| Compound | Symmetry | System | Functional | Result |
|---|---|---|---|---|
| chalcopyrite CdSnAs2 | I-42d | +1.6% biaxial strain in the (110) plane | r2SCAN | lowest Γ-point phonon frequency excluding acoustic modes (imaginary reported as negative) 46.32 cm^-1 |
| tetragonal Ag2Pd2SnSb | P4mm | - | r2SCAN | lowest Γ-point phonon frequency excluding acoustic modes (imaginary reported as negative) 50.47 cm^-1 |
| cubic Au3NbTe4 | P-43m | under biaxial strain of -1% in the (110) plane | PBEsol | lowest Γ-point phonon frequency excluding acoustic modes (imaginary reported as negative) 36.81 cm^-1 |
| trigonal Cd4Hg2SSe5 | P3m1 | - | PET-OMat-S (machine-learned potential) | lowest Γ-point phonon frequency excluding acoustic modes (imaginary reported as negative) 19.36 cm^-1; mean phonon thermal conductivity κph at a temperature of 300 K 1.459 W/(m K); lattice contribution to the thermal conductivity normal to the c axis at room temperature 1.611 W/(m K); c-axis lattice thermal conductivity at room temperature 1.155 W/(m K); isotopically pure lattice thermal conductivity κ_pure at room temperature, averaged over x, y and z 1.471 W/(m K) |